We ran r2SCAN+U on SrFeSiO₄ in No. 9 and found that its volume is 14 Å^3/atom. When U₂PdSb₄ in No. 115 is calculated with r2SCAN+rVV10, the volume is 26 Å^3/atom. When CsCdBSe₃ in No. 39 is calculated with r²SCAN, the volume is 32 Å^3/atom. We ran r²SCAN on PbCd₂O₄ in No. 55 and found that its volume is 13 Å^3/atom.